PBEsol gives CdZnGeS4 (space group I-4) a bulk modulus B of 41 GPa.
OFR2 predicts that CaP (space group P-6m2) has a formation energy from the elements of -1.15 eV atom⁻¹.
HSE06 gives Ga2ZnGeO6 (space group R3) a theoretical density of 6.379 g cm⁻³, an average nearest-neighbor distance of 1.908 angstrom, a unit-cell edge length a of 4.992 angstrom, a c-axis lattice parameter of 13.51 angstrom and an avg. NN distance at the Ga site (6 neighbors) of 2.000 angstrom.
LDA gives half-Heusler HfCoBi a directional harmonic mean hole mass ⟨1/m_h*⟩⁻¹ of 0.403 m0, a G_H of 74.98 GPa, an aggregate Young's modulus Y (VRH) of 192.7 GPa, an elastic stiffness coefficient c11 of 284.7 GPa and an elastic stiffness coefficient c12 of 81.85 GPa.
PBEsol predicts that MgZrZn6 (space group P4/mmm) has an average volume per atom of 15.8 Å³/atom.
PET-OMat-S (machine-learned potential) predicts that MoVC2 (space group P63/mmc) has a formation energy from the elements of -0.25 eV atom⁻¹.
AM05 gives scheelite-type SrMoO4 (space group I41/a) a calculated smallest valence-to-conduction band gap at the same k-point of 3.750 eV.
PET-MAD-S 1.6 (machine-learned potential) predicts that M'-YTaO4 (+4.5% [010]/[100] shear strain) (remark: without LO-TO splitting) has a highest Γ-point phonon frequency of 803 cm-1. Experimentally, unstrained YTaO4 (M' (modified monoclinic), P2/c) has a highest zone-centre phonon of 818 cm⁻¹ (powder, Raman-active modes only, Raman spectroscopy).
HSE06 gives RbLi2YCl6 (space group R-3) a lowest optical phonon frequency at Γ (imaginary shown as negative) of 46.01 cm-1.
HSE06 predicts that InGaAl2Sb2As2 (space group Cm) has a calculated bandgap of 0.89 eV.
r2SCAN predicts that CGeSi (space group C2/m) has a formation energy from the elements of 0.38 eV atom⁻¹.
optB88-vdW predicts that CdLa3O (space group Pm-3m) (uniaxial [110] strain of -1%) has a total energy per atom referenced to zero strain of 0.739 meV/atom and a tension-positive uniaxial stress of -0.944 GPa.
GFN1-xTB (tight binding) gives B2NP (space group R3m) an average electron effective mass of 0.70 m0.
HSE06 gives HfZrSnC (space group P63mc) a formation energy from the elements of -0.90 eV atom⁻¹.
HSE12 gives NbVW2 (space group P4/mmm) a density of states N(E) averaged over approximately E_F ± 0.2 eV of 0.606 states/eV per atom and a Fermi velocity averaged over the Fermi surface of 7.153 10⁵ m/s.
HSE06 predicts that CuSnPTe (space group R3m) (remark: without LO-TO splitting) has a highest Γ-point phonon frequency of 329 cm-1.
LDA gives CsLiTe (space group P4/nmm) a bulk modulus B of 21 GPa.
HSE06 gives NiSnO3 (space group R-3) (-2.25% uniaxial strain along [11-20]) a magnetic moment per atom of 0.40 μB/atom.
RPA@r2SCAN gives ordered Mg0.5Cd0.5S (space group P3m1) a formation energy from the elements of -1.32 eV atom⁻¹.
PET-OMAD-S (machine-learned potential) gives BaCa3Zn4Ge4 (space group C2/m) a lowest optical phonon frequency at Γ (imaginary shown as negative) of 60.27 cm-1.
PET-MAD-S 1.6 (machine-learned potential) predicts that Zr2AgGa (space group Fm-3m) has an average volume per atom of 19.3 Å³/atom.
PBEsol gives AlZn3P2 (space group C2/m) a formation energy from the elements of 0.10 eV atom⁻¹.
mTASK predicts that Sr2LaBiO6 (space group R-3) has an average electron effective mass of 0.64 m0.
PET-OMat-S (machine-learned potential) gives Cu2GaSbSe4 (space group I-42m) a lowest optical phonon frequency at Γ (imaginary shown as negative) of 38.30 cm-1.